DFT results

Within r2SCAN+rVV10, one Mg atom on suspended single-layer 1H-MoTe2 with one O substituting for Te on the upper side (deposited from above, final relaxed position, 63 atoms in the periodic sheet) is found to have a highest filled level relative to the vacuum (on the atom's side) of -4.40 eV and a lowest empty level relative to the vacuum (on the atom's side) of -3.96 eV.
an isolated Li atom on suspended single-layer h-BN containing a V_B, strained 4% biaxially in tension (adsorbed state, 71-atom supercell of the sheet) was studied in HSE06+rVV10 on r2SCAN+rVV10 geometries, where its highest filled level relative to the vacuum (on the atom's side) equals -6.16 eV and its lowest empty level relative to the vacuum (on the atom's side) equals -4.42 eV.
Within HSE06+rVV10 on r2SCAN+rVV10 geometries, one Li atom on free-standing pristine monolayer WSe2 in the 1H phase, under 2% biaxial tension (adsorbed state, 81-atom supercell of the sheet) (remark: the spin state depends on the k-mesh) is found to have a highest filled level relative to the vacuum (on the atom's side) of -3.75 eV and a lowest empty level relative to the vacuum (on the atom's side) of -3.49 eV.
one lead atom on an unsupported 1H-WSe2 monolayer with two neighbouring columns of selenium removed (adsorbed state, 77-atom supercell of the sheet) was studied in r2SCAN+rVV10, where its highest filled level relative to the vacuum (on the atom's side) equals -5.13 eV and its lowest empty level relative to the vacuum (on the atom's side) equals -4.35 eV.
Within r2SCAN+rVV10, one zirconium atom on an unsupported 1T-phase ZrS2 monolayer with one sulfur vacancy on the upper side (deposited from above, final relaxed position, 47 atoms in the periodic sheet) is found to have a highest filled level relative to the vacuum (on the atom's side) of -4.97 eV and a lowest empty level relative to the vacuum (on the atom's side) of -4.61 eV.
one V atom on suspended single-layer 1H-WSe2 with a vacancy cluster of one W plus three nearest-neighbour Se atoms, cut from the top face (deposited from above, final relaxed position, 77 atoms in the periodic sheet) was studied in HSE06+rVV10 on r2SCAN+rVV10 geometries, where its highest filled level relative to the vacuum (on the atom's side) equals -5.56 eV and its lowest empty level relative to the vacuum (on the atom's side) equals -4.77 eV.
Within r2SCAN+rVV10, one Ta atom on free-standing pristine monolayer h-BN, at 4% biaxial tension (where it lands, in a periodic sheet of 72 atoms) is found to have a highest filled level relative to the vacuum (on the atom's side) of -4.08 eV and a lowest empty level relative to the vacuum (on the atom's side) of -2.65 eV.
Within HSE06+rVV10 on r2SCAN+rVV10 geometries, one gallium atom on an unsupported 1H-WS2 monolayer with two neighbouring columns of sulfur removed (adsorbed state, 77-atom supercell of the sheet) is found to have a highest filled level relative to the vacuum (on the atom's side) of -5.62 eV and a lowest empty level relative to the vacuum (on the atom's side) of -4.70 eV.